CsNaCd2Sb2 in C2/m by hybrid DFT (HSE06) -> theoretical band gap Eg 0.30 eV
Mg2NiAg in Fm-3m, #225, neutral Ag vacancy (VAg), 32-atom supercell by DFT (r2SCAN) -> average outward breathing displacement of the defect's nearest neighbours -0.111 Å, maximum atomic displacement in the host lattice 0.111 Å